DFT results

Within DFT (LDA), rhombohedral Ag2SiTeO6 (R3, no. 146) (+1.2% biaxial strain in the (0001) plane) is found to have a unit cell dimension a of 5.027 Å, a unit cell dimension c of 16.38 Å, a mass density of 6.494 g cm⁻³, a mean NN distance of 1.922 Å, a shortest Si–neighbor distance in the first coordination shell of 1.793 Å and a longest Si bond length in the first coordination shell of 1.821 Å.

trigonal AlGaBN3 (P3m1, no. 156) was studied in DFT-PBE, where its unit cell dimension a equals 2.993 Å, its unit cell dimension c equals 14.67 Å, its mass density equals 4.365 g cm⁻³ and its mean NN distance equals 1.742 Å.

Within DFT-PBE, Fe7CoB4 (Amm2) (at 2.5 GPa) is found to have a unit cell dimension a of 4.205 Å, a b-axis lattice constant of 7.094 Å, a unit cell dimension c of 7.125 Å, a mass density of 7.705 g cm⁻³, a mean NN distance of 2.125 Å and a ⟨d_NN⟩ (Co site, 15-fold coordination) of 2.475 Å.

Within DFT-PBEsol, GeSnO4 (Cmmm) is found to have a unit cell dimension a of 6.450 Å, a b-axis lattice constant of 6.562 Å, a unit cell dimension c of 3.060 Å, a mass density of 6.547 g cm⁻³ and a mean NN distance of 1.929 Å.

hexagonal NbTaCN (P-6, no. 174) was studied in DFT-PBE, where its unit cell dimension a equals 5.279 Å, its unit cell dimension c equals 5.925 Å, its mass density equals 10.45 g cm⁻³, its mean NN distance equals 2.110 Å, its shortest C–neighbor distance in the first coordination shell equals 2.115 Å and its longest C bond length in the first coordination shell equals 2.176 Å.

Within DFT-r2SCAN, orthorhombic ZrSi3C2Ge2 (Cmm2, no. 35) (at 5 GPa) is found to have a unit cell dimension a of 6.093 Å, a b-axis lattice constant of 7.420 Å, a unit cell dimension c of 5.509 Å, a mass density of 4.597 g cm⁻³, a mean NN distance of 2.038 Å and a ⟨d_NN⟩ (Zr site, 4-fold coordination) of 2.419 Å.

Within DFT-PBEsol, orthorhombic SnHfS4 (Cmmm, no. 65) (+1.5% uniaxial strain along [100]) is found to have a unit cell dimension a of 8.584 Å, a b-axis lattice constant of 8.612 Å, a unit cell dimension c of 3.700 Å, a mass density of 5.166 g cm⁻³, a mean NN distance of 2.502 Å and a shortest S–neighbor distance in the first coordination shell of 2.490 Å.

orthorhombic Cr4TlNaO8 (Pmmn, no. 59) was studied in PBE+U, where its unit cell dimension a equals 5.985 Å, its b-axis lattice constant equals 11.27 Å and its unit cell dimension c equals 5.183 Å.